Calculated properties

Cr<sub>3</sub>NAs [I4/mcm, No. 140] | PBEsol (remark: doubtful) | heat of formation -0.40 eV/atom
K2PtCl6-type K<sub>2</sub>RuBr<sub>6</sub> | HSE06 | largest local spin magnetic moment μ<sub>spin</sub> 1.669 μ_B
LaNi<sub>3</sub>Cu<sub>2</sub> [P6/mmm, No. 191] | r²SCAN | DOS within ~0.4 eV of E<sub>F</sub> 0.635 states/eV per atom
Sc<sub>2</sub>InAlN<sub>4</sub> [P4mm, No. 99] | PET-OMat-S (machine-learned potential) | atomic volume 11.3 Å³ per atom
MgPd9Cu2 [P4/mmm], neutral Mg-on-Pd antisite (site 1 of 4), 48-atom cell, from the pure elements | PET-MAD-S 1.6 (machine-learned potential) | formation energy E<sub>f</sub> -0.88 eV
MgCdZn<sub>2</sub>O<sub>4</sub> [Cmmm, No. 65], neutral vacant Cd site (Va<sub>Cd</sub>), 32-atom supercell | BEEF-vdW | total magnetic moment per cell 1.92 μ_B | largest local spin magnetic moment μ<sub>spin</sub> 0.135 μ_B
HfCoSi [P4/nmm] | SevenNet-l3i5 (machine-learned potential) | elastic stiffness constant C<sub>44</sub> 57.50 GPa | Hill-averaged Poisson ratio 0.356 | isotropic aggregate V<sub>P</sub> 5.268 km/s | transverse sound velocity v<sub>t</sub> of the polycrystalline aggregate 2.491 km/s | Debye temperature from elastic wave velocities 338.8 K
Pt<sub>2</sub>Pd<sub>9</sub>Cu [P4/mmm, No. 123], neutral vacant Cu site (Va<sub>Cu</sub>), 48 atoms per supercell, pure elements as reference | PET-MAD-S 1.6 (machine-learned potential) | formation energy E<sub>f</sub> 1.71 eV
Ti<sub>5</sub>Co<sub>2</sub> [P-1, No. 2], Ta substituting for Ti (Ta<sub>Ti</sub>) (12-fold site), 1/20 substitution | r²SCAN+SOC | DOS within ~0.4 eV of E<sub>F</sub> 0.874 states/eV per atom
MoO<sub>3</sub>-II, Si substituting for O (Si<sub>O</sub>) (site 3 of 3), 1/24 substitution | HSE06 | theoretical gap between the highest occupied and lowest unoccupied levels 0.000 eV
InSbGeTe<sub>4</sub> [R3m, No. 160] | LDA | heat of formation -0.16 eV/atom
Pb<sub>4</sub>Cd<sub>2</sub>S<sub>3</sub>Se<sub>3</sub> [C2/m, No. 12], (010) facet, film thickness 12.4 Å | r²SCAN | mean nearest-neighbor separation 2.714 Å | z<sub>max</sub> − z<sub>min</sub> of the slab's atomic positions 10.43 Å | minimum nearest-neighbour distance 2.539 Å
Al2B2N3As [Cm], (010) surface, 5.3 Å film | PET-OMAD-S (machine-learned potential) | surface energy 1.30 J m⁻²
NaLuPo<sub>2</sub> [R-3m, No. 166] | HSE06 | theoretical bandgap 1.74 eV
Ta<sub>3</sub>WAs<sub>4</sub> [Cc, No. 9] | vdW-DF2 | DOS within ~0.4 eV of E<sub>F</sub> 0.410 states/eV per atom
SrAg5 [F-43m], Y substituting for Sr, 1 in 4 | r²SCAN-L | DOS within ~0.4 eV of E<sub>F</sub> 0.439 states/eV per atom
La2Pd4Ge3As [P4mm] | r²SCAN | a-axis length 4.363 Å | cell length c 10.23 Å
W<sub>6</sub>PCl<sub>17</sub> [Imm2, No. 44], neutral Cl self-interstitial (Cl<sub>i</sub>), 24-atom supercell | HISS | theoretical gap between the highest occupied and lowest unoccupied levels 1.404 eV | total magnetic moment per cell 1 μ_B | largest local spin magnetic moment μ<sub>spin</sub> 0.944 μ_B
BaFe<sub>2</sub>H<sub>6</sub> [P6/mmm, No. 191], (10-11) facet, film thickness 12.3 Å | r²SCAN | DOS within ~0.2 eV of E<sub>F</sub> 0.133 states/eV per atom | spin polarisation of the electronic states near the Fermi level -33.65 % | largest local spin magnetic moment μ<sub>spin</sub> 2.686 μ_B
Ta<sub>2</sub>CrRu [Fm-3m, No. 225], neutral Ru on the Ta site (Ru<sub>Ta</sub>), 32-atom supercell | LAK | DOS within ~0.4 eV of E<sub>F</sub> 0.432 states/eV per atom
Ba<sub>3</sub>SrAu<sub>8</sub>Al<sub>4</sub>Sn<sub>4</sub> [I4mm, No. 107] | r²SCAN (remark: doubtful: the k-mesh, or the interpolation on it, may be too coarse) | a-axis length 6.607 Å | cell length c 22.07 Å
Ir<sub>2</sub>Co [C2/m, No. 12] | r²SCAN-L | DOS within ~0.4 eV of E<sub>F</sub> 1.159 states/eV per atom | spin polarisation of the electronic states near the Fermi level -3.67 % | largest local spin magnetic moment μ<sub>spin</sub> 1.617 μ_B
CaGa<sub>2</sub>SiN<sub>4</sub> [I-42m, No. 121] | HSE06 | a-axis length 4.894 Å | cell length c 7.809 Å
Hf<sub>6</sub>GaBi<sub>2</sub> [P-62m, No. 189], (10-10) facet, film thickness 13.1 Å | PBEsol | vacuum work function 3.87 eV